According to HSE, CaHOF (R3m) has a V/N of 14 Å³/atom. According to HSE, Mo2TaVC4 (R-3m) has a V/N of 10 Å³/atom.